Within r2SCAN+U, Fe$_7$Ti$_4$O$_{18}$ (space group P3, trigonal) (remark: the magnetic order is undecided) is found to have a highest magnetic moment on any atom of 3.81 μB, a saturation magnetisation μ_0M_s of 0.14 T and an energy of the lowest non-ferromagnetic order relative to the ferromagnetic state of -203 meV per magnetic atom. Within r2SCAN+U+rVV10, Fe$_8$O$_9$(OH)$_6$ (space group C2, monoclinic) is found to have a calculated density of 4.40 g/cm³ and a signed distance to the hull of all other phases (positive above) of 54 meV/atom.